{"compound": "cubic SiC (3C, F-43m) doped with 7.6×10²⁰ cm⁻³ Pb (1.56% of the Si sites)", "system": "periodic dopants in the neutral charge state, lattice vectors of the r2SCAN-relaxed undoped host, spin-orbit effects omitted", "method": "HSE06 on r2SCAN geometries", "remark": "not checked against measurements", "shift on doping of the lowest level into which the valence band edge splits [eV]": -0.342, "spectral weight of the lowest level into which the valence band edge splits [%]": 12, "shift on doping of the second-lowest level into which the valence band edge splits [eV]": 0.043, "spectral weight of the second-lowest level into which the valence band edge splits [%]": 86}
{"compound": "amorphous In-Ga oxide (In:Ga = 1:1)", "system": "Ga atom (bonded to 4 O; 3.99 Å from the defect) at interstitial H (charge -1; as H on metal; nearest metals In at 1.8 Å, In at 2.0 Å, Ga at 3.1 Å, Ga at 3.5 Å and Ga at 3.7 Å)", "method": "HSE06 on r2SCAN geometries", "remark": "such values missed their lab check; a learned potential made the glass; usually not the lowest form at this charge; the sign means little, as η is near 1", "quadrupole coupling C_Q of ⁷¹Ga [MHz]": 10.5}
{"compound": "hydroxylated wurtzite ZnO(0001), with 5.6 bridging OH per nm²", "system": "O atom (bonded to H and C, and to Zn of the surface; accepting an H bond from O, donating an H bond to O) of intact adsorbed acetylacetone (enol), coverage 0.92 per nm²", "method": "r2SCAN+rVV10", "remark": "the slab has an unscreened polarization field; at best metastable, as a reacted form is lower; a bond of the surface opens", "bond length O-H [Å]": 1.01, "bond length O-C [Å]": 1.49, "bond length O-Zn (to the surface) [Å]": 2.08, "hydrogen-bond length from H to its acceptor (accepted from O) [Å]": 1.98, "hydrogen-bond length from H to its acceptor (donated to O) [Å]": 1.60, "height above the adsorbate-free surface's top heavy atom [Å]": 0.6}
{"compound": "hexagonal GaN", "system": "Fe_{Ga}–Li_{Ga} pair, charge +1, spin 3, about Cs symmetry, nucleus: N with 3 Ga at 1.95 to 1.96 Å and 1 Li at 2.20 Å, 3.85 Å from the atom with the most spin, mean of 2 alike", "method": "hybrid DFT (HSE06)", "remark": "may be spin-contaminated", "principal ¹⁴N hyperfine value (smallest in size) [MHz]": -1.75, "principal ¹⁴N hyperfine value (middle in size) [MHz]": -1.79, "principal ¹⁴N hyperfine value (largest in size) [MHz]": 15.9, "core-polarization part of the isotropic ¹⁴N hyperfine coupling [MHz]": -5.98}
{"compound": "the aqueous oxidation of the Si-Si bond of Si(OH)3-SiH(SiH3)2 (a cluster model of silicon) by peracetic acid", "system": "3 further explicit waters, etchant at 1 mol/L, multistep oxidation", "method": "ωB97M-V/SMD//B3LYP-D4", "remark": "this method missed its lab check; the change with temperature is unreliable", "Gibbs energy barrier at 80 °C (largest rise from the reactants or any minimum reached first) [kJ/mol]": 79.6, "log10 of the Eyring rate per bond in s⁻¹ (80 °C, 1 mol/L of etchant)": 1.1}
{"compound": "4H-SiC", "space_group": "#186", "system": "C_{Si}–C_{Si} pair, 4H polytype, charge +1, spin 1/2, on the quasi-cubic site of Si and the quasi-cubic site of Si, about C1 symmetry, nucleus: Si with 4 C at 1.86 to 1.91 Å, 1.91 Å from the atom with the most spin", "method": "DD-PBE0 on HSE06 geometries", "net spin on the atom (in its Voronoi cell) [electrons]": 0.015}
{"compound": "C/WSi2(112) (tetragonal, Si termination, Cl precoverage 4.8 nm⁻²)", "system": "in-plane cell area 1.24 nm²", "method": "RPBE//rev-vdW-DF2", "remark": "the same calculation in rev-vdW-DF2 missed its lab check on clean surfaces; the surface itself rearranges", "change in adsorption energy from the clean surface (positive if weaker) [eV]": 0.28}
{"compound": "the gas-phase ligand exchange TaH2I3 + BH3 → TaH3I2 + BH2I", "method": "collision-limit rate theory on PW6B95-D3(BJ)//ωB97X-D3(BJ)", "remark": "not checked against measurements; no saddle was found, and the real rate may be far lower; the pair may be trapped as a complex", "log10 of an upper bound on the rate constant in cm³ molecule⁻¹ s⁻¹ (100 °C, high-pressure limit)": -19.8, "log10 of an upper bound on the rate constant in cm³ molecule⁻¹ s⁻¹ (200 °C, high-pressure limit)": -17.1, "log10 of an upper bound on the rate constant in cm³ molecule⁻¹ s⁻¹ (300 °C, high-pressure limit)": -15.4, "log10 of an upper bound on the rate constant in cm³ molecule⁻¹ s⁻¹ (400 °C, high-pressure limit)": -14.1}